Computed values

r2SCAN+rVV10 gives amorphous Hf34Zr33Y22Ti11 oxide (remark: a learned potential made the glass) a material density of 6.577 g/cc, an E-modulus of 134 GPa, an average cation coordination number of 6.38, a mean bond distance of 2.147 angstrom and a ΔE_form of -3.70 eV per atom.
r2SCAN+rVV10 gives a-SnO2-ZnO-HfO2-In2O3 (22.7 mol% ZnO, 14.4 mol% HfO2 and 3.1 mol% In2O3, balance SnO2) (remark: a learned potential made the glass) a material density of 6.871 g/cc, an E-modulus of 126 GPa, an average cation coordination number of 5.62, a mean bond distance of 2.069 angstrom and a ΔE_form of -2.02 eV per atom.
a learned potential predicts that a-Se51Ge21Sb18As10 has a mass density ρm of 4.731 g/cc, a number of atoms per unit volume of 33.54 atoms/nm³ and an average CN of 2.787.
r2SCAN+rVV10 predicts that a-Al2O3-SrO-HfO2 (41.1 mol% SrO and 17 mol% HfO2, balance Al2O3) (remark: a learned potential made the glass) has a material density of 4.393 g/cc, an E-modulus of 103 GPa, an average cation coordination number of 5.24, a mean bond distance of 2.142 angstrom and a ΔE_form of -3.34 eV per atom.
r2SCAN+rVV10 gives amorphous Ta2O5-doped HfO2 (2.6 mol% Ta2O5) (remark: a learned potential made the glass) a material density of 9.338 g/cc, an E-modulus of 140 GPa, an average cation coordination number of 6.35, a mean bond distance of 2.097 angstrom and a ΔE_form of -3.68 eV per atom.
a learned potential predicts that a-Te61Ge20Sb19 has a mass density ρm of 5.736 g/cc, a number of atoms per unit volume of 29.91 atoms/nm³ and an average CN of 3.018.
r2SCAN+rVV10 gives amorphous Al2O3-doped SiO2 (22 mol% Al2O3) (remark: a learned potential made the glass) a material density of 2.393 g/cc, an E-modulus of 79.6 GPa, an average cation coordination number of 4.05, a mean bond distance of 1.673 angstrom and a ΔE_form of -3.00 eV per atom.
r2SCAN+rVV10 predicts that a-In2O3-HfO2-SnO2-WO3 (30.7 mol% In2O3, 24.8 mol% SnO2 and 9.2 mol% WO3, balance HfO2) (remark: a learned potential made the glass) has a material density of 7.481 g/cc, an E-modulus of 114 GPa, an average cation coordination number of 5.82, a mean bond distance of 2.101 angstrom and a ΔE_form of -2.36 eV per atom.
r2SCAN+rVV10 predicts that amorphous Zr68Al32 oxide (remark: a learned potential made the glass) has a material density of 4.888 g/cc, an E-modulus of 139 GPa, an average cation coordination number of 5.96, a mean bond distance of 2.055 angstrom and a ΔE_form of -3.51 eV per atom.
r2SCAN+rVV10 gives amorphous B61Si39 oxide (remark: a learned potential made the glass) a material density of 1.972 g/cc, an E-modulus of 36.7 GPa, an average cation coordination number of 3.39, a mean bond distance of 1.483 angstrom and a ΔE_form of -2.71 eV per atom.
r2SCAN+rVV10 gives amorphous Hf65Al27Si8 oxide (remark: a learned potential made the glass) a material density of 7.505 g/cc, an E-modulus of 143 GPa, an average cation coordination number of 5.68, a mean bond distance of 2.010 angstrom and a ΔE_form of -3.53 eV per atom.
r2SCAN+rVV10 gives a-Ga2O3-SiO2-In2O3-SnO2 (24.5 mol% Ga2O3, 19.6 mol% SnO2 and 15.4 mol% In2O3, balance SiO2) (remark: a learned potential made the glass) a material density of 4.908 g/cc, an E-modulus of 99.9 GPa, an average cation coordination number of 4.79, a mean bond distance of 1.920 angstrom and a ΔE_form of -2.19 eV per atom.
r2SCAN+rVV10 predicts that amorphous Si68Al26P6 oxide (remark: a learned potential made the glass) has a material density of 2.306 g/cc, an E-modulus of 72.6 GPa, an average cation coordination number of 4.03, a mean bond distance of 1.651 angstrom and a ΔE_form of -2.95 eV per atom.
r2SCAN+rVV10 predicts that a-B0.67Al0.33OxNy (N/(N+O) = 0.32) (remark: a learned potential made the glass) has a material density of 2.364 g/cc, an E-modulus of 95.3 GPa, an average cation coordination number of 3.46, a mean bond distance of 1.590 angstrom and a ΔE_form of -2.15 eV per atom.
r2SCAN+rVV10 predicts that a-B2O3-P2O5-CaO (31.9 mol% CaO and 20.2 mol% P2O5, balance B2O3) (remark: a learned potential made the glass) has a material density of 2.482 g/cc, an E-modulus of 52.8 GPa, an average cation coordination number of 4.08, a mean bond distance of 1.745 angstrom and a ΔE_form of -2.67 eV per atom.
r2SCAN+rVV10 gives a-Ge50Te32In18 (remark: a learned potential made the glass) a material density of 5.676 g/cc, an E-modulus of 45.2 GPa, a mean coordination number (MCN) of 3.56, a mean bond distance of 2.691 angstrom and a ΔE_form of -0.0181 eV per atom.